Calculated properties

Calculations on intermetallic TaNbZn (Cmmm) with r2SCAN meta-GGA yield a volume-normalized absorption cross section of a small nanosphere in water (400–700 nm) of 11 μm²/μm³ and a volume-normalized absorption cross section of a small nanosphere in water (700–1350 nm) of 4.5 μm²/μm³.